According to r²SCAN+rVV10, antipolar orthorhombic (Pbca) HfO2 with Nd on 6.25% of the cation sites and compensating vacancies on 1.56% of the O sites (clamped to the polar phase's (111) plane at +2% biaxial strain, in its own lowest orientation, one quasi-random Hf30Nd2O63 cell) (remark: not checked against measurements) has a shortest lattice parameter of the pseudocubic cell of 5.088 angstrom, a middle pseudocubic lattice parameter of 5.105 angstrom and a longest edge of the pseudocubic cell of 5.281 angstrom.
According to HSE06, a pair made of a substitutional Mg impurity at the Si site and a native C interstitial in 4H-SiC (Si site with quasi-cubic stacking, spin magnetic moments of 0 μB in the +2 charge state and 1 μB in the +1 charge state, with the +1 state in a metastable atomic configuration) (remark: the same atoms are lower as another defect; such energies were too low in their lab check) has a vertical optical emission energy, conduction band to defect, charge +2 before capture of 1.63 eV, a vertical photoionization energy for electron emission from charge state +1 of 2.69 eV, a vertical emission energy for radiative capture of a hole by the defect in charge state +1 of 0.45 eV and a vertical photoionization energy for hole emission from charge state +2 of 1.51 eV.
At the harmonic transition-state theory on r²SCAN+rVV10//rev-vdW-DF2 level, the reaction AlI3* → AlI2* + I* on Al/Rh-terminated RhAl(110) precovered with 4.9 I per nm² (1.01 nm² cell) (remark: the same calculation in rev-vdW-DF2 missed its lab check on clean surfaces' barriers; an adsorbed state may be short-lived; the barrier may be too high, as the path starts above the reactants' lowest state; no saddle, and the path may rise further; may be too fast, as any rise to the separated fragments isn't counted) shows a lg(k<sub>fwd</sub>/s⁻¹) at 200 °C of 9.5, a lg(k<sub>fwd</sub>/s⁻¹) at 300 °C of 10.0 and a lg(k<sub>fwd</sub>/s⁻¹) at 400 °C of 10.4.
According to harmonic transition-state theory on rev-vdW-DF2, the reaction COOH* → CO<sub>2</sub>* + H* on Si-terminated ZrSi<sub>2</sub>(021) (axes c < a < b) (remark: this method missed its lab check on barriers) has a lg(k<sub>fwd</sub>/s⁻¹) at 200 °C of 7.3, a lg(k<sub>fwd</sub>/s⁻¹) at 300 °C of 8.2, a lg(k<sub>fwd</sub>/s⁻¹) at 400 °C of 8.8 and a log₁₀(k_−1/s⁻¹), reverse step, per site with θ = 1 for each reacting adsorbate, T = 300 °C of 5.3.
At the PBEsol level, the band of the symmetric N-H stretch of weakly hydrogen-bonded NH2 bonded to N (mixed with the N-H stretch of NH bonded to Mo and N; one mode per cell) at the reacting site after the step O-MoCl4* + N2H4 → O-MoCl3(NHNH2)* + HCl (earlier: MoCl5 binds at O-H and loses Cl as HCl) on hydroxylated α-cristobalite SiO<sub>2</sub>(101) (single silanols, 4.9 OH/nm²) (in-plane cell area of 1.6 nm²) (remark: the product may have lower forms) shows a mean bond distance of the stretching bonds of 1.029 angstrom.
According to ωB97M-V//r²SCAN+rVV10, EtNH2 adsorbed on bare monoclinic HfO2(-111) (coverage 0.76 × 10¹⁴ cm⁻², molecular state) has an energy of adsorption, negative when adsorption is favorable of -1.71 eV.
According to HSE06-D3(BJ)//r²SCAN+rVV10, the ligand transfer F* + Sn(acac)2 → acac* + SnF(acac), which hands acac to the added Zr atom (originally bonded to 6 F) on β-phase ZrF<sub>4</sub>(100) with a single added ZrF<sub>4</sub> unit (surface area of 1.54 nm² per cell) (remark: not checked against measurements) has an energy of the separated products relative to the separated reactants, in the most stable surface configuration found of -1.13 eV.
According to ωB97M(2) with measured sublimation enthalpies, the reaction Ni(CH2CHCH2)Cp(g) + 3 H2(g) → Ni(s) + 4 C2H4(g) (remark: the same calculation in ωB97M-V missed its lab check) has an enthalpy of reaction at 298 K of 1.05 eV.
According to HSE06, a pair made of a substitutional Ca impurity at the Al site and a substitutional Zn impurity at the Al site in alpha-Al<sub>2</sub>O<sub>3</sub> (ground-state structure at each charge state q) (remark: not checked against measurements) has a relaxation volume at charge -1, Fermi level at the top of the valence band of 17.4 Å3 and a relaxation volume for q = -1, E<sub>F</sub> at the CBM of 9.2 Å3.
According to r2SCAN, interstitial B diffusion in Ni<sub>2</sub>Si (Pnma) (remark: not checked against measurements; reaching this path from the most stable site may cost more) has a diffusion barrier in the (100) plane without zero-point correction of 0.96 eV and a zero-point-corrected activation energy for migration in the (100) plane of 0.93 eV.
According to r2SCAN, an In atom (neighbours O at 2.00, 2.05 and 2.23 Å; nearest metal In at 3.07 Å; 2.52 Å from the defect) with the most spin in its sphere at an O vacancy holding one H (charge 0; as H on metal; the missing O was bonded to 1 In and 3 Zn; nearest metals Zn at 1.9 Å, Zn at 2.1 Å, Zn at 2.3 Å, In at 2.5 Å and Ga at 3.7 Å) in non-crystalline InGaZnO<sub>4</sub> formed by cooling at 270 kelvin per picosecond (remark: a learned potential made the glass; the structure isn't a minimum in HSE06; this form is never the stable one in HSE06) has a s-projected atomic spin population (PAW sphere) of 0.168 electrons, a p-electron spin moment of the atom within its PAW sphere of 0.103 electrons and a local d spin magnetization in the PAW sphere of -0.003 electrons.
According to r²SCAN ΔSCF on r²SCAN+rVV10 geometries, an Al atom (in CH2AlCl; bonded to C and Cl, and to C of the surface) of reacted AlMe2Cl (split into CH2AlCl (on C), CH3 (on C) and H (on C)) on clean diamond C(100)(2×1), symmetric-dimer reconstruction (surface coverage 0.99 nm⁻²) (remark: its lab check passed, but had no case like this; its calibration, in a metal, may not carry over; other products may be lower) has a BE(Al 2p3/2) relative to E<sub>vac</sub> of the surface prior to adsorption (single-line experimental calibration) of 79.82 eV.
According to ωB97M-V//r²SCAN+rVV10, the ligand transfer F* + AlCl(CH3)2 → CH3* + AlFCl(CH3), which hands CH3 to a top Si atom (originally bonded to 3 N and 1 F) on β-Si3N4(0001) with 6.0 F and 6.0 NH per nm² (1.50 nm² cell) (remark: not checked against measurements) has an initial-state adsorption energy E<sub>ads</sub> (negative values indicate binding) of -0.92 eV, a reaction energy at infinite separation of both reactants and products of -0.27 eV, a reaction energy before product desorption, relative to the separated reactants of -0.79 eV and a desorption energy of the gaseous reaction product of 0.52 eV.
According to harmonic transition-state theory on rev-vdW-DF2, the surface reaction MoCl<sub>5</sub>_ad → MoCl<sub>4</sub>_ad + Cl_ad on Si-terminated Mo<sub>3</sub>Si(110) in the presence of 17.7 coadsorbed Mo per nm² (in-plane cell area 1.35 nm²) (remark: this method missed its lab check on clean surfaces' barriers; may be too fast, as any rise to the separated fragments isn't counted; a reactant or product has no intact minimum; further bonds break past the saddle) has a log10 of the reactive uptake coefficient per gas-surface collision at T = 300 °C of 0.0.
According to r2SCAN, a substitutional N impurity at the O site in hexagonal La<sub>2</sub>O<sub>3</sub> (P-3m1) (spin magnetic moments of 0 and 1 μB in charge states +7 and +6, respectively, metastable in charge state +6) (remark: it has rearranged away from the named sites; one charge is never the lowest (negative U); an unsure charge correction; such energies were too low in their lab check) has a vertical optical emission energy, conduction band to defect, charge +7 before capture of 0.34 eV and a vertical photoionization energy for electron emission from charge state +6 of 2.37 eV.
At the r2SCAN level, an H atom (neighbours In at 1.83 Å (which has 5 O); nearest O at 2.69 and 2.75 Å) at an O vacancy holding one H (charge 0; as H on metal; the missing O was bonded to 1 In, 1 Ga and 1 Zn; nearest metals Zn at 2.3 Å, Ga at 2.4 Å, In at 2.6 Å, Ga at 2.9 Å and Zn at 3.1 Å) in amorphous InGaZnO_x (In/Ga/Zn molar ratio 1/4/1) (remark: a learned potential made the glass; this form is never the stable one in HSE06) shows a s-projected atomic spin population (PAW sphere) of 0.004 electrons.